DFT results

At the GGA-PBEsol level, the (110) surface plane of YTi₂Co₃ (P4/mmm) (6.3 Å film) (remark: doubtful) shows an average DOS within approximately ±0.2 eV of the Fermi level of 0.979 states/eV per atom.

According to GGA-PBEsol, the (100) surface plane of SrHfPt (P4/nmm) (11.7 Å film) has an average DOS within approximately ±0.2 eV of the Fermi level of 1.214 states/eV per atom.